First-principles data

Q: What does DFT (PBEsol) give for Ag incorporated on the Sn sublattice (3-fold site) in Sn3O4 (tritin tetroxide) [No. 14] (1 in 12) (remark: doubtful: it includes the strain energy of another functional's geometry)?
A: The substitution energy E_sub is 3.6 eV.

Q: What does HSE06 hybrid DFT give for Al substituting for Zn in Cr4ZnC2P [P-6m2] (1 in 4) (remark: doubtful: it includes the strain energy of another functional's geometry)?
A: The substitution energy E_sub is -8.4 eV.

Q: What does HSE06+D3(BJ) give for P incorporated on the Se sublattice (3-fold site) in BiSb5Se2Te7 [No. 156] (1 in 6) (remark: doubtful: it includes the strain energy of another functional's geometry)?
A: The substitution energy E_sub is 1.1 eV.

Q: What does HSE06 hybrid DFT give for Cl incorporated on the O sublattice in cubic antiperovskite SnCa3O (1 in 7) (remark: doubtful: it includes the strain energy of another functional's geometry)?
A: The substitution energy E_sub is 4.1 eV.

Q: What does r2SCAN meta-GGA give for Cl incorporated on the O sublattice in cesium potassium iridium oxide Cs2KIrO6 [No. 225] (1 in 24) (remark: doubtful: the cells may be in different spin or electronic states, so their differences needn't come from the stated change)?
A: The substitution energy E_sub is -0.9 eV.

Task: estimate the WC result for Bi substituting for P in zinc-blende GaP [F-43m] (1 in 16) (remark: doubtful: it includes the strain energy of another functional's geometry).
Answer: substitution energy E_sub 1.5 eV

Q: What does r2SCAN meta-GGA give for Al incorporated on the Si sublattice (6-fold site) in Sn2GeSi3N8 [No. 12] (1 in 6)?
A: The substitution energy E_sub is 0.0 eV.

Q: What does PET-OMat-S (machine-learned potential) give for Zn incorporated on the Co sublattice in Fe-Co-Al compound Fe3Co4Al [No. 123] (1 in 16)?
A: The substitution energy E_sub is 0.7 eV.

Q: What does r2SCAN+D3(BJ)-ATM give for Ge incorporated on the Si sublattice in Sn2HfSiO8 [No. 119] (1 in 4)?
A: The substitution energy E_sub is 3.5 eV.

Task: estimate the SevenNet-0 (machine-learned potential) result for Li incorporated on the Zn sublattice (next to 6 La and 3 Mg) in Mg-La-Zn compound MgLaZn [No. 157] (1 in 9).
Answer: substitution energy E_sub 1.1 eV

Task: estimate the r2SCAN+rVV10 result for Mn incorporated on the vanadium sublattice in VTe2 (vanadium ditelluride) [No. 164] (1 in 9) (remark: doubtful: it includes the strain energy of another functional's geometry).
Answer: substitution energy E_sub -0.3 eV

Task: estimate the optB88-vdW result for Sb substituting for Sn (site 2 of 4) in Sn4SiGe5 [Cm] (1 in 12) (remark: doubtful: it includes the strain energy of another functional's geometry).
Answer: substitution energy E_sub 0.5 eV

Task: estimate the r2SCAN meta-GGA result for V substituting for W (next to 4 Ag, 4 Al and 4 Cu) in W2Ag2CuAl3 [P4mm] (1 in 8).
Answer: substitution energy E_sub -1.2 eV

Task: estimate the r2SCAN meta-GGA result for Pb incorporated on the Ag sublattice (next to 1 Ag, 1 In and 7 La) in La-Ag-In compound La3Ag3In [No. 2] (1 in 12).
Answer: substitution energy E_sub -1.0 eV

Task: estimate the DFT (PBEsol) result for Na incorporated on the Ca sublattice in Ca-Sc-Ni-Al compound CaScNi2Al4 [No. 38] (1 in 4).
Answer: substitution energy E_sub 1.3 eV

Q: What does MACE-MPA-0+D3(BJ) (machine-learned potential) give for Br incorporated on the Te sublattice (6-fold site) in As2Te3 (arsenic telluride) [No. 2] (1 in 21)?
A: The substitution energy E_sub is -0.6 eV.

Q: What does DFT (PBEsol) give for Zn substituting for Ge (7-fold site) in Y2PtAl6Ge4 [R-3m] (1 in 16)?
A: The substitution energy E_sub is 0.9 eV.

Q: What does PET-MAD-S 1.6 (machine-learned potential) give for As incorporated on the Pd sublattice (4-fold site) in Pd2Si (palladium silicide) [No. 157] (1 in 18)?
A: The substitution energy E_sub is 3.0 eV.

Q: What does optB88-vdW give for Mn substituting for Cu (site 2 of 2) in CaMg6Cu6 [C2/m] (1 in 12) (remark: doubtful: it includes the strain energy of another functional's geometry)?
A: The substitution energy E_sub is 0.9 eV.

Q: What does r2SCAN+D3(BJ)-ATM give for Li incorporated on the Mg sublattice in magnesium vanadium iodide MgVI4 [No. 166] (1 in 4)?
A: The substitution energy E_sub is 1.2 eV.

Q: What does DFT (PBEsol) give for Br substituting for S (site 2 of 3) in Y3CuSiS7 [P63] (1 in 14)?
A: The substitution energy E_sub is 1.6 eV.

Q: What does HSE06 hybrid DFT give for Sb substituting for Ge in GaGe2Bi [I-42d] (1 in 16)?
A: The substitution energy E_sub is 0.1 eV.

Q: What does HSE06 hybrid DFT give for Au incorporated on the Ni sublattice in Heusler Ni2LiGe (1 in 16) (remark: doubtful: it includes the strain energy of another functional's geometry)?
A: The substitution energy E_sub is 0.7 eV.

Q: What does r2SCAN+SOC give for Ca substituting for Mg in Mg3Ir2CuIn3 [P-62m] (1 in 9)?
A: The substitution energy E_sub is -0.1 eV.